First-principles data

- CaTi(BO3)2 [R-3], (10-17) surface: r2SCAN surface energy per unit area 0.89 J/m^2
- BNaPd3 [#221], (100) surface: r2SCAN surface energy per unit area 1.30 J/m^2
- AlPtZr [#189], (10-11) surface: r2SCAN surface energy per unit area 1.94 J/m^2
- Ag8CoF28Sc4Zn3 [#2], (011) surface: r2SCAN surface energy per unit area 0.47 J/m^2